DFT results

ordered BaGe0.5Si0.5 (Amm2)
functional: r2SCAN meta-GGA
Ba 5p electron count per atom (filled states): 6.0
Ba 5p-band center vs. E_F (occupied states): -14.19 eV
Ge 4s electron count per atom (filled states): 1.6
Ge 4s-band center vs. E_F (occupied states): -8.33 eV
Ge 4p electron count per atom (filled states): 3.6
Ge 4p-band center vs. E_F (occupied states): -2.33 eV

LaTi2Ir2 (I4/mmm)
functional: r2SCAN meta-GGA
La 5d electron count per atom (filled states): 2.2
La 5d-band center vs. E_F (occupied states): -2.39 eV
La 4f electron count per atom (filled states): 0.2
La 4f-band center vs. E_F (occupied states): -2.11 eV
Ti 3d electron count per atom (filled states): 2.8
Ti 3d-band center vs. E_F (occupied states): -2.19 eV

ordered Cs0.5Rb0.5CaAs (P4mm)
functional: r2SCAN+rVV10
Cs 5p electron count per atom (filled states): 6.0
occupied Cs 5p band center relative to the valence band maximum: -9.11 eV
Rb 4p electron count per atom (filled states): 6.0
occupied Rb 4p band center relative to the valence band maximum: -11.91 eV
As 4s electron count per atom (filled states): 1.8
occupied As 4s band center relative to the valence band maximum: -8.69 eV

Ti2RhPd (P4/mmm)
functional: r2SCAN meta-GGA
Ti 3d electron count per atom (filled states): 2.8
Ti 3d-band center vs. E_F (occupied states): -2.06 eV
Rh 4d electron count per atom (filled states): 8.3
Rh 4d-band center vs. E_F (occupied states): -3.33 eV
Pd 4d electron count per atom (filled states): 9.2
Pd 4d-band center vs. E_F (occupied states): -3.80 eV